First-principles data

We ran GGA-PBEsol on Ga substituting for Co in D019 WCo3 (space group P63/mmc) (8.33% Ga) and found that its cell spin magnetic moment is 0.001 Bohr magnetons and its maximum atom-resolved spin moment is 0.000 Bohr magnetons.
When a neutral oxygen interstitial in VTaO4 (space group P2/c) (24 atoms per supercell) is calculated with r2SCAN+D3(BJ), the cell spin magnetic moment is 6 Bohr magnetons and the maximum atom-resolved spin moment is 1.529 Bohr magnetons.
We ran DFT-LDA on N substituting for C in Al2CO (space group P-4m2) (1 in 8) (remark: doubtful) and found that its cell spin magnetic moment is 0.332 Bohr magnetons and its maximum atom-resolved spin moment is 0.004 Bohr magnetons.
We ran r2SCAN+rVV10 on Pd substituting for Li in Li2O (space group Fm-3m) (1 in 32) and found that its cell spin magnetic moment is 1 Bohr magnetons and its maximum atom-resolved spin moment is 0.606 Bohr magnetons.